Simulation summary

Sr6SiGeO2 (Imm2), at 0.5 GPa by r2SCAN -> average volume per atom 25.4 Å^3/atom
PdPt5Ge3 (Amm2) by r²SCAN+rVV10 -> density of states within about 0.4 eV of the Fermi energy 0.225 states/eV per atom
AlKSe2 (I-42d) by MS-PBEl -> harmonic average of the effective mass of holes over crystal directions 0.968 m0
Ag2B2S3Se (C2) by LDA+SOC (remark: doubtful: it includes the strain energy of another functional's geometry) -> ΔE_f -0.26 eV/atom